Calculated properties

At the r2SCAN+rVV10 level, an indium oxybromide/platinum diselenide heterobilayer shows an E_b of 11.3 meV/Å^2, an interlayer distance of 3.44 angstrom and an interfacial dipole of -0.0157 eV. According to r2SCAN+rVV10, a β-BeO2H2(001)/cubic germanium(100) stack has a work per unit area to separate the interface into two free surfaces of 0.528 J m⁻², a shortest interatomic distance across the interface of 2.04 angstrom and an interfacial dipole of -0.820 eV.